Computed values

r2SCAN+rVV10 gives monoclinic CrAsSe4 in C2/m (300 K) a median speed of the phonons responsible for heat conduction along the hardest heat-flow direction of 1.1 km s⁻¹ and a median phonon lifetime (heat-carrying modes, minimum-κ direction) of 28 ps.
r2SCAN + SOC predicts that orthorhombic AuTe2Cl in Cmcm (remark: The undoped crystal's own electrons and holes change the coefficient by 10 μV/K or more up to 10²⁰ per cm³ at 300 K, up to 10²⁰ at 600 K and up to 10²⁰ at 900 K, and the second set's often at heavier doping and lower temperature too. Those values, of which some even have their sign reversed, hang on the overlap, and on giving electrons and holes the same relaxation time. r2SCAN can close a real gap. HSE06 gives these bands no gap) has an intrinsic thermopower at 300 K of -3 μV K⁻¹, an intrinsic thermopower at 600 K of -4 μV K⁻¹ and an intrinsic thermopower at 900 K of -9 μV K⁻¹.
HSE06 + SOC gives conduction electrons in hexagonal Ti3Mg2O8 in P63mc a S (300 K, doping 1e+18 cm⁻³) of -737 μV K⁻¹, a S (300 K, doping 1e+19 cm⁻³) of -538 μV K⁻¹, a S (300 K, doping 1e+20 cm⁻³) of -341 μV K⁻¹ and a S (300 K, doping 1e+21 cm⁻³) of -151 μV K⁻¹.
r2SCAN+rVV10 gives CH3CsN2O in P212121 (remark: without LO-TO splitting) a highest-frequency Γ mode without LO–TO splitting of 3438 cm-1.
r2SCAN+rVV10 gives ErSCl in Pmmn an rms vibrational amplitude of erbium along a single axis at T = 298 K of 0.101 Å, an rms vibrational amplitude of sulfur along a single axis at T = 298 K of 0.101 Å and an rms vibrational amplitude of chlorine along a single axis at T = 298 K of 0.137 Å.
HSE06 + SOC gives hole-type charge carriers in perovskite NiLiH3 a largest ratio of power factor to scattering time at 300 K of 0.11 ×10¹⁰ W/(m K² s).
DFT (r2SCAN) gives rhombohedral ScH6P3O12 in R3c a static k value of 5.
r2SCAN + SOC predicts that Ca2Sn in Pnma (remark: The undoped crystal's own electrons and holes change the coefficient by 10 μV/K or more up to 10¹⁹ per cm³ at 600 K and up to 10²⁰ at 900 K, and the second set's often at heavier doping and lower temperature too. Those values, of which some even have their sign reversed, hang on the gap, and on giving electrons and holes the same relaxation time. r2SCAN usually makes a gap too narrow. HSE06 gives these bands a gap of 0.37 eV) has an intrinsic Seebeck coefficient at 300 K with DOS scattering of -188 μV K⁻¹, an intrinsic Seebeck coefficient at 600 K with DOS scattering of -16 μV K⁻¹ and an intrinsic Seebeck coefficient at 900 K with DOS scattering of 24 μV K⁻¹.
DFT (r2SCAN) predicts that the Bi 4f core level of BiGaO3 in Pcca (reference: bismuth, in space group 166) has a binding energy E_B (E_VBM = 0) of 157.41 eV, a core-level binding energy shift of 0.41 eV, a core-level shift excluding final-state screening of -0.97 eV and a relaxation contribution to the binding energy shift of 1.38 eV.
DFT (r2SCAN) predicts that Pb2MoO5 in C2/m has an upper limit of the phonon spectrum of 917 cm-1, a frequency of the highest longitudinal optical (LO) mode at the Γ point of 917 cm-1, an average phonon frequency of 296 cm-1, a Debye temperature θ_D from the average phonon frequency of 567 K, a max. phononic bandgap width of 302 cm-1 and a vibrational energy at 0 K of 55.0 meV/atom.
r2SCAN + SOC gives cubic IrBiSe in P213 (remark: The undoped crystal's own electrons and holes change the coefficient by 10 μV/K or more up to 10¹⁸ per cm³ at 600 K and up to 10¹⁹ at 900 K, and the second set's often at heavier doping and lower temperature too. Those values hang on the gap, and on giving electrons and holes the same relaxation time. r2SCAN usually makes a gap too narrow. HSE06 gives these bands a gap of 1.00 eV) an intrinsic σ/τ at 300 K of 1.8e-05 ×10¹⁸ per Ω m s, an intrinsic σ/τ at 600 K of 0.026 ×10¹⁸ per Ω m s and an intrinsic σ/τ at 900 K of 0.37 ×10¹⁸ per Ω m s.
DFT (r2SCAN) gives orthorhombic Al4La2O9 in Pbam (remark: has imaginary modes) a largest imaginary phonon frequency of -119 cm-1, an upper limit of the phonon spectrum of 980 cm-1 and a frequency of the highest longitudinal optical (LO) mode at the Γ point of 980 cm-1.
DFT (r2SCAN) gives CuRuF7 in Imma a mean vibrational wavenumber of the Cu sublattice of 205 cm-1, a mean vibrational wavenumber of the Ru sublattice of 282 cm-1 and a mean vibrational wavenumber of the F sublattice of 313 cm-1.
r2SCAN + SOC predicts that hole-type charge carriers in orthorhombic BaGeN2 in Cmce has a S (600 K, doping 1e+18 cm⁻³) of 700 μV K⁻¹, a S (600 K, doping 1e+19 cm⁻³) of 503 μV K⁻¹, a S (600 K, doping 1e+20 cm⁻³) of 309 μV K⁻¹ and a S (600 K, doping 1e+21 cm⁻³) of 154 μV K⁻¹.
DFT (r2SCAN) gives Ba2TaN3 in C2/c a phonon free energy at 50 K of 51 meV/atom, a phonon free energy at 100 K of 47 meV/atom, a phonon free energy at 200 K of 30 meV/atom, a phonon free energy at 298 K of 4 meV/atom, a phonon free energy at 600 K of -114 meV/atom and a phonon free energy at 1000 K of -328 meV/atom.
r2SCAN+U predicts that trigonal VCaLiF6 in P312 has a constant-volume specific heat capacity at 298 K of 0.886 kJ/(kg K).
DFT (r2SCAN) gives hexagonal Al6Ga2Co in P-62m a superconducting gap parameter Δ of 0.52 meV, a relative width of the superconducting gap distribution of 120 %, a London magnetic penetration depth of 41 nm, a ξ of 230 nm, a phonon-enhanced Sommerfeld coefficient of 9.8 mJ/(K² mol of formula units) and a density of states at the Fermi level for both spins of 0.26 per eV per atom.
HSE06 + SOC predicts that conduction electrons in monoclinic SnCa5Te6 in C2/m has a S (600 K, doping 1e+18 cm⁻³) of -573 μV K⁻¹, a S (600 K, doping 1e+19 cm⁻³) of -376 μV K⁻¹, a S (600 K, doping 1e+20 cm⁻³) of -188 μV K⁻¹ and a S (600 K, doping 1e+21 cm⁻³) of -49 μV K⁻¹.
DFT (r2SCAN) gives monoclinic MgZn2As2O8 in P21/c an electronic dielectric constant of 2.96, an ionic dielectric constant of 4.51, a refractive index (RI) of 1.72, a n_max − n_min of 0.055, a sub-bandgap reflectance of 0.070 and an electronic polarisability of 16.2 Å³ per formula unit.
r2SCAN+rVV10 predicts that Mn2TeS6 in C2/m (remark: may be too low, without LO-TO splitting) has an upper limit of the phonon spectrum of 369 cm-1.
DFT (r2SCAN) predicts that orthorhombic La5P4S in Immm has a phonon energy at which the cumulative resistivity at 77 K reaches 50% of its total of 15 meV.
DFT (r2SCAN) gives double perovskite IrNd2NaO6 (remark: without LO-TO splitting) a highest-frequency Γ mode without LO–TO splitting of 685 cm-1.
r2SCAN+U gives orthorhombic MoLaO4 in Cmcm (300 K) a frequency at which the normalised accumulated lattice thermal conductivity for 100 nm crystallites reaches 50% of 77 cm-1 and a frequency at which the normalised accumulated lattice thermal conductivity for 100 nm crystallites reaches 90% of 437 cm-1.
r2SCAN+U gives tetragonal SnZrMnO6 in P42nm (600 K) a frequency at which the normalised accumulated lattice thermal conductivity for 100 nm crystallites reaches 50% of 106 cm-1 and a frequency at which the normalised accumulated lattice thermal conductivity for 100 nm crystallites reaches 90% of 260 cm-1.
DFT (r2SCAN) gives Ga5Ho3O12 garnet a mean vibrational wavenumber of the Ho sublattice of 135 cm-1, a mean vibrational wavenumber of the Ga sublattice of 251 cm-1 and a mean vibrational wavenumber of the O sublattice of 464 cm-1.
r2SCAN + SOC gives hole-type charge carriers in tetragonal In2CaBa2O6 in I4/mmm a S (900 K, doping 1e+18 cm⁻³) of 694 μV K⁻¹, a S (900 K, doping 1e+19 cm⁻³) of 496 μV K⁻¹, a S (900 K, doping 1e+20 cm⁻³) of 302 μV K⁻¹ and a S (900 K, doping 1e+21 cm⁻³) of 135 μV K⁻¹.
r2SCAN + SOC predicts that hole-type charge carriers in orthorhombic SnSrBa2O in Imma (remark: The undoped crystal's own electrons and holes change the coefficient by 10 μV/K or more up to 10¹⁹ per cm³ at 300 K, up to 10²⁰ at 600 K and up to 10²⁰ at 900 K, and the second set's often at heavier doping and lower temperature too. Those values, of which some even have their sign reversed, hang on the overlap, and on giving electrons and holes the same relaxation time. r2SCAN can close a real gap. HSE06 gives these bands no gap) has a S (300 K, doping 1e+18 cm⁻³) of -8 μV K⁻¹, a S (300 K, doping 1e+19 cm⁻³) of 76 μV K⁻¹, a S (300 K, doping 1e+20 cm⁻³) of 47 μV K⁻¹ and a S (300 K, doping 1e+21 cm⁻³) of 25 μV K⁻¹.
r2SCAN+rVV10 gives trigonal Nb3SeBr7 in P3m1 (300 K) a single-grain lattice thermal conductivity κ_l (a axis, 100 nm grain) of 3.4 W m⁻¹ K⁻¹, a b-axis κ_ph within one 100 nm crystallite of 3.4 W m⁻¹ K⁻¹ and a c-axis lattice thermal conductivity of a single 100 nm grain of 0.67 W m⁻¹ K⁻¹.
DFT (r2SCAN) gives orthorhombic AuLaOSe in Cmme a phonon free energy at 50 K of 31 meV/atom, a phonon free energy at 100 K of 26 meV/atom, a phonon free energy at 200 K of 3 meV/atom, a phonon free energy at 298 K of -30 meV/atom, a phonon free energy at 600 K of -174 meV/atom and a phonon free energy at 1000 K of -423 meV/atom.
HSE06 + SOC gives conduction electrons in monoclinic KVO2(SeO4)·3H2O in P21 a S (300 K, doping 1e+18 cm⁻³) of -723 μV K⁻¹, a S (300 K, doping 1e+19 cm⁻³) of -524 μV K⁻¹, a S (300 K, doping 1e+20 cm⁻³) of -328 μV K⁻¹ and a S (300 K, doping 1e+21 cm⁻³) of -142 μV K⁻¹.
hybrid DFT (HSE06) gives holes in TmMoO4Cl in C2/m a S (300 K, doping 1e+18 cm⁻³) of 717 μV K⁻¹, a S (300 K, doping 1e+19 cm⁻³) of 518 μV K⁻¹, a S (300 K, doping 1e+20 cm⁻³) of 318 μV K⁻¹ and a S (300 K, doping 1e+21 cm⁻³) of 108 μV K⁻¹.
HSE06 + SOC gives hole-type charge carriers in trigonal AlInAg2O4 in P-3m1 a largest ratio of power factor to scattering time at 300 K of 50 ×10¹⁰ W/(m K² s), a largest ratio of power factor to scattering time at 600 K of 79 ×10¹⁰ W/(m K² s) and a largest ratio of power factor to scattering time at 900 K of 99 ×10¹⁰ W/(m K² s).